Computed values

triclinic Rb2In2PoTe (space group P-1) by GGA-PBEsol → RbInPo–RbInTe mixing energy (Cmcm endmembers as reference) 1.537 meV atom⁻¹